[r2SCAN+U shifted to the HSE06 gap] Tl3PbNi2F9 (space group P-3m1): onset of direct absorption at 1 per μm = 4.88 eV, calculated onset above band gap = 0.06 eV, onset of direct absorption at 10 per μm = 5.30 eV, direct absorption at 589 nm = 0.00 per μm, efficiency of an ideal solar cell 0.5 μm thick by direct absorption = 0.0 %
[r2SCAN] DyWO4Cl (space group C2/m): distance to the next valence band = 0.24 eV
[r2SCAN] AuSn2S (space group R-3m): nearest neighbours (Au–Sn) = 2.84 Å, nearest neighbours (Sn–S) = 2.86 Å
[r2SCAN] La2Rh4Ge3 (space group Cmce): field gradient Vzz (La) = 6.22 ×10²¹ V/m², field gradient's asymmetry (La) = 0.78, quadrupole coupling size (La) = 31.0 MHz, highest NQR line (La) = 6.22 MHz
[r2SCAN+rVV10] BiCmTe3 (space group R3m): effective density of valence states at 300 K = 4.5e+19 per cm³, distance to the next valence band of its spin = 0.00 eV, distance to the valence top of the other spin = 0.17 eV
[r2SCAN+U] Sr3Mn2IrO9 (space group P-3m1): reflectance (450 nm) = 28 %, reflectance (550 nm) = 27 %, reflectance (633 nm) = 35 %, reflectance (650 nm) = 36 %
[r2SCAN] Cu3SF2 (space group Imm2): mean Bader basin volume (Cu) = 11.6 Å³, mean Bader basin volume (S) = 17.4 Å³, mean Bader basin volume (F) = 11.6 Å³
[r2SCAN+U] NaCaPuBr6 (space group P-31c): sizes of spin moments (with spin-orbit coupling, Pu) = 4.65 μB, net spin moment (with spin-orbit coupling) = 4.86 μB per formula unit
[r2SCAN+U+rVV10] BaMnBr6 (space group C2/c): field gradient Vzz (Ba) = -3.07 ×10²¹ V/m², field gradient's asymmetry (Ba) = 0.73, quadrupole coupling size (Ba) = 17.5 MHz, highest NQR line (Ba) = 9.51 MHz, field gradient Vzz (Mn) = -1.17 ×10²¹ V/m², field gradient's asymmetry (Mn) = 0.45
[r2SCAN] Rh2HfGa (space group Fm-3m): colour CIELAB (L*) = 72, colour CIELAB (a*) = 5, colour CIELAB (b*) = 4, colour CIELAB (C*) = 7
[r2SCAN] Ba4SrRu3O12 (space group P6_3mc): field gradient Vzz (Sr) = -5.54 ×10²¹ V/m², field gradient's asymmetry (Sr) = 0.00, quadrupole coupling size (Sr) = 40.8 MHz, highest NQR line (Sr) = 6.80 MHz
[r2SCAN+U] AgNiCl2F3 (space group C2/c): electron mass (at 6° from [10−1]) = 2.6 m_e, electron mass (along b) = 4.0 m_e, electron mass (at 12° from [101]) = 13 m_e
[r2SCAN] NaYbP2S6 (space group P-1): field gradient Vzz (Na) = 0.76 ×10²¹ V/m², field gradient's asymmetry (Na) = 0.51, quadrupole coupling size (Na) = 1.91 MHz, highest NQR line (Na) = 0.995 MHz
[r2SCAN] RhIr5Al6 (space group Cmmm): shear modulus = 121 GPa, Young's modulus = 312 GPa, Poisson ratio = 0.29, density = 12.7 g/cm³, hydrostatic bulk modulus = 245 GPa, universal anisotropy index = 0.14
[r2SCAN] Zr6CoZn (space group I4/mmm): unscreened plasma energy of free electrons = 3.50 eV, least unscreened plasma energy over polarisations = 2.57 eV, lowest plasmon = 16.30 eV, plasmonic quality −ε1/ε2 at 633 nm = 0.19, sunlight absorbed by an opaque piece = 39 %, daylight through a 10 nm film = 23 %
[r2SCAN] LaCoNi (space group P-6m2) (remark: With all its spins parallel, the crystal lies 34 meV per spin above this order in r2SCAN, which is far less than in the model. So its spins don't follow the model, and none of these values can be relied on): mean spins with what they induce (Co) = 1.02 μB